Simulation summary

## TiNb2Al [Fm-3m]
r2SCAN results
theoretical band gap: 0.00 eV

## Li6LaAs3 [P63mc]
r2SCAN results
theoretical band gap: 0.55 eV

## PdSiS3 [Cmmm]
HSE06 results
theoretical band gap: 2.18 eV

## Nd2Cu4PdO8 [P4/mmm]
HSE06 results
remark: 4f levels left out
theoretical band gap: 0.42 eV